Simulation summary

| Compound | Space group | Method | Formation enthalpy [eV atom⁻¹] | expt. |
|---|---|---|---|---|
| BeAl2SiN4 | I-42m | r2SCAN+rVV10 | -1.52 | - |
| Sc2Hf10Ga4C7Br | R-3m | r2SCAN meta-GGA | -0.94 | - |
| BiBAsO3(BO3) | P213 | r2SCAN meta-GGA | -1.87 | - |
| SiO2 | P2/c | r2SCAN+rVV10 | -3.03 | SiO2 (quartz α): formation enthalpy = -910.9 kJ/mol |
| CsAlF4 | I41/a | r2SCAN meta-GGA | -3.58 | - |
| Bi2SbTe3 | P-3m1 | r2SCAN+rVV10 | -0.22 | - |
| CuVMo3S8 | P21/c | r2SCAN meta-GGA | -0.93 | - |
| Se5S | P1 | r2SCAN+rVV10 | 0.04 | - |
| AgScS2 | Pnma | r2SCAN meta-GGA | -1.41 | - |
| RbZr2OTe2 | P4/mmm | r2SCAN+rVV10 | -1.75 | - |
| Ru3GaGe2 | P-3m1 | r2SCAN meta-GGA | -0.29 | - |
| V3O7 | Cc | r2SCAN+rVV10 | -2.54 | V3O7 (C2/c): formation enthalpy = -2327.9 kJ/mol, or -2.4127 eV/atom (298 K) |
| KBaInP2 | Pbcm | r2SCAN+rVV10 | -0.79 | - |
| BaHfSe2 | P63/mmc | r2SCAN+rVV10 | -1.55 | - |
| beta-CrAsO4 | - | HSE06 hybrid DFT | -1.70 | CrAsO4 (phase not stated): formation enthalpy = -1062.1 kJ/mol (298.15 K) |
| Mn2Fe3Ge3 | Cmcm | r2SCAN meta-GGA | -0.07 | - |
| CaBi2O4 | C2/m | r2SCAN+rVV10 | -1.90 | - |
| Ga2SnO4 | Ama2 | r2SCAN meta-GGA | -1.82 | - |
| ordered In0.75Ga0.25P | P-4m2 | r2SCAN+rVV10 | -0.37 | - |
| Sr17Ti14O45 | Pmm2 | r2SCAN+U | -3.40 | - |
| Mn9Cu2Al5 | P4mm | r2SCAN meta-GGA | -0.22 | - |
| rutile MgF2 | - | r2SCAN meta-GGA | -3.83 | formation enthalpy = -268.4 kcal/mol (single crystal, 298.15 K, reaction calorimetry) |
| BaCuSi | P213 | DFT (PBEsol) | -0.33 | - |
| PtIn16Sb15 | I-4m2 | r2SCAN meta-GGA | -0.21 | - |